Simulation summary

α-cristobalite SiO2(101) with 4.9 single silanols per nm², band of the rock of NH2 bonded to N and Ru (mixed with the twist of NH2 bonded to N and Ru; one mode per cell) at the reacting site after the step O-Ru(EtCp)* + N2H4 → O-Ru(NHNH2)* + EtCpH (earlier: Ru(EtCp)(dmpd) binds at O-H and loses dmpd as Hdmpd; dmpd = 2,4-dimethylpentadienyl), 1.6 nm² cell; r2SCAN+rVV10 (remark: not checked against measurements; the product may have lower forms; less sure, as it couples to atoms that were held); IR intensity per cell with the field normal to the surface: 3.9 km/mol